1. NaICl2 (C2/c), +2% biaxial strain in the (001) plane, other dimensions held: MACE-MPA-0 (machine-learned potential) E(ε) − E(0) 2.543 meV per atom, half-trace of the in-plane stress tensor (compression negative) 0.549 GPa
2. orthorhombic VWIr2 (Cmmm): GGA-PBEsol formation energy -0.39 eV atom⁻¹
3. monoclinic ordered Mg0.5Zn0.5O (C2/m), ε_[010] = -1%, uniaxial: HSEsol theoretical E_gap 3.93 eV; vs lab value: Mg0.5Zn0.5O (alloy): band gap 4.5 eV (film)
4. tetragonal YCuRh2C (P4/mmm): r²SCAN mass per unit volume 8.678 g/cm³, average nearest-neighbor distance 2.232 Å, a-axis lattice constant 4.172 Å, unit-cell parameter c 4.071 Å, mean distance between the copper site and the 2 closest atoms 2.036 Å
5. tetragonal BiSeO (I4/mmm), at 2 gigapascals: r²SCAN volume per atom 20.2 Å^3/atom
6. hexagonal CaCdAsH (P6_3mc), ε_[11-20] = +1%, uniaxial: optB88-vdW E(ε) − E(0) 0.467 meV per atom, applied uniaxial stress (σ > 0 for tension) 0.723 GPa
7. Sc2As (P4/nmm): PET-MAD-S 1.6 (machine-learned potential) stiffness matrix element C44 50.61 GPa, Poisson's ratio (Hill) 0.227, polycrystalline longitudinal sound velocity 5.634 km/s, shear sound speed (polycrystalline) 3.349 km/s, elastic Debye temperature θ_D 406.9 K
8. trigonal W3MoSe2Te6 (P3m1), ε_[1-100] = -1.2%, uniaxial: rVV10 softest optical mode frequency at q = 0 (negative if unstable) 14.75 1/cm
9. Al4SbAs3 (P21): HSE (remark: without LO-TO splitting) highest phonon wavenumber at q = 0 (without LO–TO splitting) 355 1/cm
10. B2 MnPd, (110)-plane biaxial strain: -2%: r²SCAN (remark: not the ground state) magnetic moment per atom 2.27 μB per atom
11. MgAg2SiTe4 (I-42m), -2% biaxial strain in the (100) plane: MACE-MPA-0 (machine-learned potential) E(ε) − E(0) 2.876 meV per atom, half-trace of the in-plane stress tensor (compression negative) -0.717 GPa
12. CuAuV2O6 (R3): r²SCAN (remark: doubtful: it relaxed to a cell whose proportions differ from the given one's by over 8%) conduction-band effective mass 2.75 mₑ